transition-state theory on ωB97M-V//r²SCAN+rVV10 with a CCSD(T) cluster correction predicts that the reaction SiH2Cl* + H* → SiH2* + HCl(g) (elimination from an adsorbed fragment; the group's Cl leaves with the other site's H, and its Si atom bonds to that site) at neighbouring atoms of two dimers in one row (Si-SiH2Cl and Si-H) on otherwise H-passivated Si(001)-2×1 surface (2.36 nm² supercell) (remark: not checked against measurements) has a base-10 logarithm of the rate constant (s⁻¹) at 400 °C, with the start of the path as the reference state of -10.5, a base-10 logarithm of the rate constant (s⁻¹) at 600 °C, with the start of the path as the reference state of -5.0, a base-10 logarithm of the rate constant (s⁻¹) at 800 °C, with the start of the path as the reference state of -1.6 and a base-10 logarithm of the rate constant (s⁻¹) at 1000 °C, with the start of the path as the reference state of 0.8.
transition-state theory on rev-vdW-DF2//r²SCAN+rVV10 gives the etch step (*O)SiF3 + HF(g) + NH3(g) → *OH + NH3(g) + SiF4(g) (HF breaking the last Si-O back bond, with NH3 as the proton's relay; once the site has reacted with 2 HF) on amorphous SiO2 with 4.1 OH per nm² (at a site where one Si atom starts bonded to F at 1.56, F at 1.57, F at 1.57, O at 1.60 Å, 1.45 nm² cell) (remark: r2SCAN+rVV10 missed its lab check on barriers; one patch of a glass that a learned potential made; one site of one small amorphous model; the products lie above the transition state; the surface is metastable, as it has a lower form) a common logarithm of the elementary-step rate constant in s⁻¹ at 25 °C, referenced to an intermediate of 6.6, a common logarithm of the elementary-step rate constant in s⁻¹ at 250 °C, referenced to an intermediate of 9.6 and a common logarithm of the elementary-step rate constant in s⁻¹ at 600 °C, referenced to an intermediate of 11.2.
transition-state theory on rev-vdW-DF2//r²SCAN+rVV10 predicts that the reaction SiH2CH3* + H* → SiH2* + CH4(g) (elimination from an adsorbed fragment; the group's CH3 leaves with the other site's H) at the two atoms of one dimer (Ge-SiH2CH3 and Ge-H) on otherwise H-covered Si(001)-2×1 (2.36 nm² cell) (remark: not checked against measurements) has a log10 of the rate constant in s⁻¹ at 400 °C of -4.5, a log10 of the rate constant in s⁻¹ at 600 °C of -0.5, a log10 of the rate constant in s⁻¹ at 800 °C of 2.0 and a log10 of the rate constant in s⁻¹ at 1000 °C of 3.7.